Simulation summary

## RbNaNi2Cl8 in #148
r²SCAN+U+rVV10 results
formation energy: -1.10 eV per atom

## V2CSb in #194
DFT-r2SCAN results
formation energy: -0.35 eV per atom

## Be3(AsO4)2 in #15
DFT-r2SCAN results
formation energy: -2.09 eV per atom
measured: Be3(AsO4)2 (phase not stated): formation enthalpy = -2738.1 kJ/mol (298.15 K)

## MnSn2SbTe5 in #36
r²SCAN+rVV10 results
formation energy: -0.22 eV per atom

## PbAc2NiO6 in C2/m
r²SCAN+U results
formation energy: -2.48 eV per atom

## Pt3In2Sn2 in #12
DFT-r2SCAN results
formation energy: -0.52 eV per atom

## C8H6N4OS in #2
r²SCAN+rVV10 results
formation energy: 0.06 eV per atom

## LiCd2GaO4 in I-4
DFT-r2SCAN results
formation energy: -1.67 eV per atom